{"formula": "TiCrNi6", "sg": "P-6m2", "xc": "r2SCAN", "shear modulus [GPa]": 87.0, "Young's modulus [GPa]": 229, "Poisson ratio": 0.31, "density [g/cm³]": 8.39, "hydrostatic bulk modulus [GPa]": 204, "universal anisotropy index": 0.31}